DFT results

r2SCAN-D4/SMD//B3LYP-D4 gives the SiF3-CH2OH cluster (modelling a low-k film, as deposited or after a plasma) undergoing Si-C bond cleavage by OH⁻ in water (explicit solvation by 3 further H2O, 1 mol dm⁻³ etchant, by an associative mechanism) (remark: this method missed its lab check) a Gibbs energy barrier at 25 °C (largest rise from the reactants or any minimum reached first) of 125.0 kJ/mol and a log10 of the Eyring rate per bond in s⁻¹ (25 °C, 1 mol/L of etchant) of -9.1.
r²SCAN gives lanthanum-doped HfO2 in the polar Pca2_1 phase, La on 6.25% of cation sites with compensating V_O on 1.56% of O sites (biaxially strained (-2%) (111) film, single Hf30La2O63 SQS, coherent polarization reversal through the tetragonal structure) (remark: the same calculation in r2SCAN+rVV10 missed its lab check; real films switch at far lower fields) an intrinsic coercive field from the path's steepest slope (forward) of 9.2 MV/cm and an intrinsic coercive field from the path's steepest slope (backward) of 6.6 MV/cm.